Computed values

aqueous cleavage of the Si-Si bond of SiH(OH)-SiH2 in the ring SiH(OH)(SiH2)3 (a cluster model of amorphous silicon) by water, +3 explicit H2O, pure H2O, direct, no adduct by r2SCAN-D4/SMD//B3LYP-D4 (remark: this method missed its lab check; the change with temperature is unreliable) → log10 of the Eyring rate constant per bond (s⁻¹) in pure water at 80 °C 2.5, log10 of the Eyring rate constant per bond (s⁻¹) in pure water at 160 °C 2.9
aqueous cleavage of the Si-Si bond of SiH2(OH)-SiH2PH2 (a cluster model of phosphorus-doped silicon) by F⁻, 3 additional explicit H₂O, etchant at 1 mol L⁻¹, associative reaction path by ωB97M-V/C-PCM//B3LYP-D4 (remark: this method missed its lab check; the change with temperature is unreliable) → log10 of the Eyring rate constant per bond (s⁻¹) at 80 °C and 1 M etchant 4.6
the aqueous cleavage of the Si-O bond of SiF3-OSiH3 (a cluster model of SiO2) by HF with acetic acid, 3 further explicit waters, etchant at 1 mol/L, its parts already together, associative path by ωB97M-V/C-PCM//B3LYP-D4 (remark: this method missed its lab check; the change with temperature is unreliable) → log₁₀(k_TST/s⁻¹) per bond (80 °C, [preassociated etchant] = 1 M) 5.6
aqueous-phase Si–N bond rupture by the F⁻ ion at a corner SiF-NH linkage (silicon nitride modelled as a Si₄(NH)₆ cage with H on its other corners), 3 additional explicit H₂O, etchant at 1 mol L⁻¹, associative reaction path by PBE0-D3(BJ)/SMD//B3LYP-D4 (remark: this method missed its lab check; the change with temperature is unreliable; ωB97M-V's Si-N barriers are far below those from measured etch rates) → log10 of the Eyring rate constant per bond (s⁻¹) at 80 °C and 1 M etchant 2.4
In–As bond oxidation in In(OH)₂(H₂O)-AsH₂ (InAs cluster model) by aqueous Br₂, microsolvated by 3 additional H2O, c(etchant) = 1 mol/L, oxidation in multiple steps by ωB97M-V/C-PCM//B3LYP-D4 (remark: this method missed its lab check; the change with temperature is unreliable; another path, with a much lower barrier, may be taken instead; rough, as its top isn't a saddle; the metal has fewer neighbors than in many solids, so may react far more easily than its film; the metal may hold too few waters; ωB97M-V's barriers on metals are below measured ones) → log10 of the Eyring rate constant per bond (s⁻¹) at 80 °C and 1 M etchant 10.2
aqueous reaction Si(OH)₃-NH₂ + HF + CH3COOH (Si–N cleavage, silicon nitride cluster model), 3 extra explicit H2O, [preassociated etchant] = 1 M, associative mechanism by PBE0-D3(BJ)/SMD//B3LYP-D4 (remark: this method missed its lab check; the change with temperature is unreliable; ωB97M-V's Si-N barriers are far below those from measured etch rates) → log₁₀(k_TST/s⁻¹) per bond (80 °C, [preassociated etchant] = 1 M) 10.2
Si–O bond cleavage in Si(OSiH₃)₂(OH)-OSiH₃ (a cluster model of SiO₂) by OH⁻ in aqueous solution, 3 additional explicit H₂O, etchant at 1 mol L⁻¹, associative reaction path by LC-ωPBE-D3(BJ)/SMD//B3LYP-D4 (remark: this method missed its lab check; the change with temperature is unreliable) → log10 of the Eyring rate constant per bond (s⁻¹) at 80 °C and 1 M etchant 1.5
wet-chemical Si-H bond oxidation by aqueous H₂O₂ in a Si(SiH₃)₂(OH)-H cluster representing silicon, microsolvated by 3 additional H2O, c(etchant) = 1 mol/L, oxidation in multiple steps by r2SCAN-D4/SMD//B3LYP-D4 (remark: this method missed its lab check; the change with temperature is unreliable) → log10 of the Eyring rate constant per bond (s⁻¹) at 80 °C and 1 M etchant 0.5
the aqueous cleavage of the Al-O bond of Al(OH)2(H2O)-OSi(OH)3 (a cluster model of a silicate of Al) by Cl⁻, 3 further explicit waters, etchant at 1 mol/L, a path on which the metal first binds the new group by LC-ωPBE-D3(BJ)/SMD//B3LYP-D4 (remark: this method missed its lab check; the change with temperature is unreliable; the metal has fewer neighbors than in many solids, so may react far more easily than its film; the metal may hold too few waters; ωB97M-V's barriers on metals are below measured ones; forms with a further bridge, which can be much lower, were left out) → log10 of the Eyring rate constant per bond (s⁻¹) at 80 °C and 1 M etchant 4.8
hydrolytic cleavage of the silicon–carbon bond in SiF₃-CH₂SiH₃ (a molecular model for SiC or SiCO) by H₃O⁺ in aqueous acid, 3 additional explicit H₂O, etchant at 1 mol L⁻¹, associative reaction path by DLPNO-CCSD(T)/CBS//B3LYP-D4 plus ωB97M-V/SMD solvation (remark: this method missed its lab check; the change with temperature is unreliable; probably too high, as the hydronium must stay beside the bond) → log10 of the Eyring rate constant per bond (s⁻¹) at 80 °C and 1 M etchant -17.9, log10 of the Eyring rate constant per bond (s⁻¹) at 160 °C and 1 M etchant -14.2
the aqueous cleavage of the Zr-O bond of ZrF3-OZr(OH)3 (a cluster model of ZrO2) by acid hydrolysis with H3O⁺, 3 further explicit waters, etchant at 1 mol/L, hydrolysis by r2SCAN-D4/SMD//B3LYP-D4 (remark: this method missed its lab check; the change with temperature is unreliable; the metal has fewer neighbors than in many solids, so may react far more easily than its film; the metal may hold too few waters; ωB97M-V's barriers on metals are below measured ones; forms with a further bridge, which can be much lower, were left out) → log10 of the Eyring rate constant per bond (s⁻¹) at 80 °C and 1 M etchant 5.5, log10 of the Eyring rate constant per bond (s⁻¹) at 160 °C and 1 M etchant 7.1
Si-Si bond breaking by H2O with the aid of F⁻(aq) for silicon modeled as a SiH₂(SiH₃)-SiH₃ cluster, direct reaction in 1 M etchant without forming an adduct, 3 extra explicit solvent waters by PBE0-D3(BJ)/SMD//B3LYP-D4 (remark: this method missed its lab check; the change with temperature is unreliable; rough, as its top isn't a saddle) → log10 of the Eyring rate constant per bond (s⁻¹) at 80 °C and 1 M etchant -5.4
Ge–Si bond cleavage in Ge(GeH₃)(SiH₃)(OH)-SiH₃ (a cluster model of SiGe) by HF₂⁻ in aqueous solution, direct reaction in 1 M etchant without forming an adduct, 3 extra explicit solvent waters by PBE0-D3(BJ)/SMD//B3LYP-D4 (remark: this method missed its lab check; the change with temperature is unreliable; rough, as its top isn't a saddle; ωB97M-V's barriers for Ge and SiGe are far above those from measured etch rates) → log10 of the Eyring rate constant per bond (s⁻¹) at 80 °C and 1 M etchant -10.8
aqueous oxidation of the Si-Si bond of SiH-Si at a corner of a ten-atom cage cut from silicon and capped with H, as on a (111) face (a cluster model of silicon) by H2O2, oxidation by a one-step mechanism, 1 mol dm⁻³ etchant, 3 explicit water molecules added by PBE0-D3(BJ)/SMD//B3LYP-D4 (remark: this method missed its lab check; the change with temperature is unreliable) → log10 of the Eyring rate constant per bond (s⁻¹) at 80 °C and 1 M etchant -6.3
Si–N bond scission by aqueous HF/H₃PO₄ in the SiN_x model cluster Si(NHSiH₃)₂(OH)-NHSiH₃, 3 extra explicit H2O, [preassociated etchant] = 1 M, associative mechanism by PBE0-D3(BJ)/SMD//B3LYP-D4 (remark: this method missed its lab check; the change with temperature is unreliable; another path, with a much lower barrier, may be taken instead; ωB97M-V's Si-N barriers are far below those from measured etch rates) → log₁₀(k_TST/s⁻¹) per bond (80 °C, [preassociated etchant] = 1 M) 0.7, log₁₀(k_TST/s⁻¹) per bond (160 °C, [preassociated etchant] = 1 M) 3.2
the aqueous oxidation of the Si-Si bond of SiH2(OH)-SiH2OH (a cluster model of silicon) by HO2⁻, 3 further explicit waters, etchant at 1 mol/L, multistep oxidation by DLPNO-CCSD(T)/CBS//B3LYP-D4 plus ωB97M-V/SMD solvation (remark: this method missed its lab check; the change with temperature is unreliable) → log10 of the Eyring rate constant per bond (s⁻¹) at 80 °C and 1 M etchant 8.7
the aqueous cleavage of the Si-F bond of Si(OH)3-F by water (helped by NH3), 3 further explicit waters, etchant at 1 mol/L, associative path by DLPNO-CCSD(T)/CBS//B3LYP-D4 plus ωB97M-V/SMD solvation (remark: this method missed its lab check; the change with temperature is unreliable) → log10 of the Eyring rate constant per bond (s⁻¹) at 80 °C and 1 M etchant 4.8
the aqueous cleavage of the Si-O bond of Si(OH)2F-OSi(OH)3 (a cluster model of SiO2) by F⁻ with NH4⁺, 3 further explicit waters, etchant at 1 mol/L, its parts already together, associative path by ωB97M-V/C-PCM//B3LYP-D4 (remark: this method missed its lab check; the change with temperature is unreliable) → log₁₀(k_TST/s⁻¹) per bond (80 °C, [preassociated etchant] = 1 M) 4.2
HF₂⁻-induced Si–N scission of Si(OSiH₃)₂(NH₂)-NHSiH₃ (SiON cluster model) in water, 3 additional explicit H₂O, etchant at 1 mol L⁻¹, associative reaction path by ωB97M-V/C-PCM//B3LYP-D4 (remark: this method missed its lab check; the change with temperature is unreliable; probably overstates the barrier, as another protonated group would leave first; ωB97M-V's Si-N barriers are far below those from measured etch rates) → log10 of the Eyring rate constant per bond (s⁻¹) at 80 °C and 1 M etchant 2.9
the aqueous cleavage of the Si-N bond of Si(NH2)3-NHSi(CH3)3 (a cluster model of SiCN) by acid hydrolysis with H3O⁺, 3 further explicit waters, etchant at 1 mol/L, associative path by LC-ωPBE-D3(BJ)/SMD//B3LYP-D4 (remark: this method missed its lab check; the change with temperature is unreliable; probably overstates the barrier, as another protonated group would leave first; ωB97M-V's Si-N barriers are far below those from measured etch rates) → log10 of the Eyring rate constant per bond (s⁻¹) at 80 °C and 1 M etchant 4.8, log10 of the Eyring rate constant per bond (s⁻¹) at 160 °C and 1 M etchant 6.2
water-induced splitting of the Si–N linkage of Si(NH₂)₂(OH)-NHSiH₃ (a molecular model of silicon nitride) in aqueous media, associative reaction in pure water with 3 more waters included explicitly by LC-ωPBE-D3(BJ)/SMD//B3LYP-D4 (remark: this method missed its lab check; the change with temperature is unreliable; ωB97M-V's Si-N barriers are far below those from measured etch rates) → log10 of the Eyring rate constant per bond (s⁻¹) in pure water at 80 °C 3.0, log10 of the Eyring rate constant per bond (s⁻¹) in pure water at 160 °C 3.5
the aqueous cleavage of the Si-C bond of Si(CH2SiH3)2F-CH2SiH3 (a cluster model of SiC or SiCO) by HF2⁻, 3 further explicit waters, etchant at 1 mol/L, direct path with no adduct by LC-ωPBE-D3(BJ)/SMD//B3LYP-D4 (remark: this method missed its lab check; the change with temperature is unreliable; B3LYP-D4 and ωB97M-V disagree, so the saddle may be misplaced) → log10 of the Eyring rate constant per bond (s⁻¹) at 80 °C and 1 M etchant -12.9
the aqueous cleavage of the Hf-O bond of HfF3-OSi(OH)3 (a cluster model of a silicate of Hf) by HF2⁻, 3 further explicit waters, etchant at 1 mol/L, a path on which the metal first binds the new group by ωB97M-V/C-PCM//B3LYP-D4 (remark: this method missed its lab check; the change with temperature is unreliable; the metal has fewer neighbors than in many solids, so may react far more easily than its film; the metal may hold too few waters; ωB97M-V's barriers on metals are below measured ones; forms with a further bridge, which can be much lower, were left out) → log10 of the Eyring rate constant per bond (s⁻¹) at 80 °C and 1 M etchant 5.9
wet-etch step in which aqueous F⁻ breaks the Si-Cl bond of Si(SiH₃)₃-Cl (a model cluster for silicon previously etched with a halogen), 3 additional explicit H₂O, etchant at 1 mol L⁻¹, associative reaction path by ωB97M-V/C-PCM//B3LYP-D4 (remark: this method missed its lab check; the change with temperature is unreliable; rough, as its top isn't a saddle) → log10 of the Eyring rate constant per bond (s⁻¹) at 80 °C and 1 M etchant 6.3